## gas-phase reaction GaMe2(NH2) → GaMe2 + NH2
ωB97M-V//PBE0-D3(BJ) results
remark: not checked against measurements
bond dissociation enthalpy, ΔH_298: 390.3 kJ mol⁻¹
ΔG_rxn at 298 K and 1 bar: 344 kJ mol⁻¹
ΔG_rxn at 500 K and 1 bar: 312 kJ mol⁻¹
ΔG_rxn at 700 K and 1 bar: 280 kJ mol⁻¹

## gas-phase reaction Ga(dmamp) → Ga + dmamp, dmamp: 1-dimethylamino-2-methyl-2-propoxo
ωB97M-V//PBE0-D3(BJ) results
remark: not checked against measurements
bond dissociation enthalpy, ΔH_298: 424.5 kJ mol⁻¹
ΔG_rxn at 298 K and 1 bar: 383 kJ mol⁻¹
ΔG_rxn at 500 K and 1 bar: 353 kJ mol⁻¹
ΔG_rxn at 700 K and 1 bar: 323 kJ mol⁻¹

## the gas-phase reaction AlHMe2 → AlMe2 + H
PBE0-D3(BJ) results
remark: not checked against measurements
bond dissociation enthalpy, ΔH_298: 335.1 kJ mol⁻¹
ΔrS(298 K, 1 bar): 110 J/(mol K)

## gas-phase reaction TiF2(OH)2 → TiF(OH)2 + F
PBE0-D3(BJ) results
bond dissociation enthalpy, ΔH_298: 547.1 kJ mol⁻¹
ΔrS(298 K, 1 bar): 135 J/(mol K)

## the gas-phase reaction Sn(NMe2)(OH)3 → Sn(NMe2)(OH)2 + OH
CCSD(T)//PBE0-D3(BJ) results
remark: not checked against measurements; the program warned about an electronic state
bond dissociation enthalpy, ΔH_298: 410.0 kJ mol⁻¹

## gas-phase reaction HfHCl3 → HfHCl2 + Cl
r2SCAN-D4//PBE0-D3(BJ) results
remark: not checked against measurements
bond dissociation enthalpy, ΔH_298: 525.0 kJ mol⁻¹

## gas-phase reaction Fe(CO)4(PH3) → Fe(CO)3(PH3) + CO
ωB97M(2)//PBE0-D3(BJ) results
remark: this method missed its lab check; far from the other functionals; a ground state's spin is unsure
bond dissociation enthalpy, ΔH_298: 272.9 kJ mol⁻¹

## gas-phase reaction Ge(CH2SiMe3)Cl3 → GeCl3 + CH2SiMe3
PBE0-D3(BJ) results
bond dissociation enthalpy, ΔH_298: 324.6 kJ mol⁻¹
ΔrS(298 K, 1 bar): 204 J/(mol K)

## gas-phase reaction BiMe2(SiH3) → BiMe2 + SiH3
ωB97M-V//PBE0-D3(BJ) results
remark: not checked against measurements
bond dissociation enthalpy, ΔH_298: 219.5 kJ mol⁻¹
ΔG_rxn at 298 K and 1 bar: 174 kJ mol⁻¹
ΔG_rxn at 500 K and 1 bar: 142 kJ mol⁻¹
ΔG_rxn at 700 K and 1 bar: 112 kJ mol⁻¹

## gas-phase reaction MoO(OtBu)4 → MoO(OtBu)3 + OtBu
r2SCAN-D4//PBE0-D3(BJ) results
remark: not checked against measurements
bond dissociation enthalpy, ΔH_298: 254.6 kJ mol⁻¹

## the gas-phase reaction Rh(allyl)(cod) → Rh(allyl) + cod, cod: 1,5-cyclooctadiene
r2SCAN-D4//PBE0-D3(BJ) results
remark: not checked against measurements
bond dissociation enthalpy, ΔH_298: 316.1 kJ mol⁻¹

## gas-phase reaction SbMe2 → SbMe + Me
ωB97M-V//PBE0-D3(BJ) results
bond dissociation enthalpy, ΔH_298: 225.6 kJ mol⁻¹
ΔG_rxn at 298 K and 1 bar: 185 kJ mol⁻¹
ΔG_rxn at 500 K and 1 bar: 156 kJ mol⁻¹
ΔG_rxn at 700 K and 1 bar: 128 kJ mol⁻¹

## gas-phase reaction As(NMe2)2 → As(NMe2) + NMe2
ωB97M(2)//PBE0-D3(BJ) results
remark: not checked against measurements; a ground state's spin is unsure
bond dissociation enthalpy, ΔH_298: 237.7 kJ mol⁻¹

## the gas-phase reaction Te(NH2)2 → Te(NH2) + NH2
ωB97M-V//PBE0-D3(BJ) results
remark: not checked against measurements
bond dissociation enthalpy, ΔH_298: 229.8 kJ mol⁻¹
ΔG_rxn at 298 K and 1 bar: 182 kJ mol⁻¹
ΔG_rxn at 500 K and 1 bar: 149 kJ mol⁻¹
ΔG_rxn at 700 K and 1 bar: 117 kJ mol⁻¹

## gas-phase reaction PtI3 → PtI2 + I
ωB97M-V//PBE0-D3(BJ) results
remark: not checked against measurements; unsure, as CCSD(T) disagrees; spin-orbit coupling is treated only roughly
bond dissociation enthalpy, ΔH_298: 110.1 kJ mol⁻¹
ΔG_rxn at 298 K and 1 bar: 81 kJ mol⁻¹
ΔG_rxn at 500 K and 1 bar: 61 kJ mol⁻¹
ΔG_rxn at 700 K and 1 bar: 40 kJ mol⁻¹

## gas-phase reaction WF5(NCO) → WF5 + NCO
ωB97M(2)//PBE0-D3(BJ) results
remark: not checked against measurements
bond dissociation enthalpy, ΔH_298: 364.9 kJ mol⁻¹

## gas-phase reaction PH2Ph → PH2 + Ph
r2SCAN-D4//PBE0-D3(BJ) results
remark: not checked against measurements; a structure keeps a stray imaginary mode
bond dissociation enthalpy, ΔH_298: 316.0 kJ mol⁻¹

## gas-phase reaction PH2(NHtBu) → PH2 + NHtBu
r2SCAN-D4//PBE0-D3(BJ) results
remark: not checked against measurements
bond dissociation enthalpy, ΔH_298: 274.1 kJ mol⁻¹

## the gas-phase reaction InH2(NEtMe) → InH2 + NEtMe
ωB97M-V//PBE0-D3(BJ) results
remark: not checked against measurements
bond dissociation enthalpy, ΔH_298: 264.7 kJ mol⁻¹
ΔG_rxn at 298 K and 1 bar: 212 kJ mol⁻¹
ΔG_rxn at 500 K and 1 bar: 176 kJ mol⁻¹
ΔG_rxn at 700 K and 1 bar: 142 kJ mol⁻¹

## the gas-phase reaction GaCl2(OtBu) → GaCl2 + OtBu
CCSD(T)//PBE0-D3(BJ) results
remark: not checked against measurements
bond dissociation enthalpy, ΔH_298: 381.0 kJ mol⁻¹

## gas-phase reaction ZrCl2(OH)2 → ZrCl(OH)2 + Cl
ωB97M(2)//PBE0-D3(BJ) results
remark: not checked against measurements
bond dissociation enthalpy, ΔH_298: 486.9 kJ mol⁻¹

## gas-phase reaction Lu(NEtMe)3 → Lu(NEtMe)2 + NEtMe
PBE0-D3(BJ) results
remark: not checked against measurements
bond dissociation enthalpy, ΔH_298: 332.2 kJ mol⁻¹
ΔrS(298 K, 1 bar): 215 J/(mol K)

## gas-phase reaction GaH2(NH2) → GaH(NH2) + H
PBE0-D3(BJ) results
remark: not checked against measurements
bond dissociation enthalpy, ΔH_298: 330.0 kJ mol⁻¹
ΔrS(298 K, 1 bar): 125 J/(mol K)

## gas-phase reaction HfBr(OMe)3 → HfBr(OMe)2 + OMe
CCSD(T)//PBE0-D3(BJ) results
remark: not checked against measurements
bond dissociation enthalpy, ΔH_298: 506.8 kJ mol⁻¹

## gas-phase reaction Cu(acac)(PEt3) → Cu(acac) + PEt3, acac: acetylacetonato
ωB97M(2)//PBE0-D3(BJ) results
remark: this method missed its lab check
bond dissociation enthalpy, ΔH_298: 198.5 kJ mol⁻¹

## gas-phase reaction NbCl4(hmds) → NbCl4 + hmds, hmds: bis(trimethylsilyl)amido
CCSD(T)//PBE0-D3(BJ) results
remark: not checked against measurements
bond dissociation enthalpy, ΔH_298: 321.2 kJ mol⁻¹

## the gas-phase reaction Ga(MeCp)3 → Ga(MeCp)2 + MeCp
CCSD(T)//PBE0-D3(BJ) results
remark: not checked against measurements
bond dissociation enthalpy, ΔH_298: 249.1 kJ mol⁻¹

## gas-phase reaction TaF4(OEt) → TaF3(OEt) + F
CCSD(T)//PBE0-D3(BJ) results
bond dissociation enthalpy, ΔH_298: 589.7 kJ mol⁻¹

## the gas-phase reaction Sn(OH)4 → Sn(OH)3 + OH
r2SCAN-D4//PBE0-D3(BJ) results
remark: not checked against measurements
bond dissociation enthalpy, ΔH_298: 350.7 kJ mol⁻¹

## gas-phase reaction AuCl(CNMe) → AuCl + CNMe, CNMe: methyl isocyanide
CCSD(T)//PBE0-D3(BJ) results
bond dissociation enthalpy, ΔH_298: 262.4 kJ mol⁻¹

## gas-phase reaction GeMe3(iPr) → GeMe3 + iPr
CCSD(T)//PBE0-D3(BJ) results
bond dissociation enthalpy, ΔH_298: 316.8 kJ mol⁻¹

## the gas-phase reaction Rh(acac)(chd) → Rh(acac) + chd, acac: acetylacetonato, chd: 1,3-cyclohexadiene
ωB97M(2)//PBE0-D3(BJ) results
remark: not checked against measurements; a ground state's spin is unsure
bond dissociation enthalpy, ΔH_298: 341.3 kJ mol⁻¹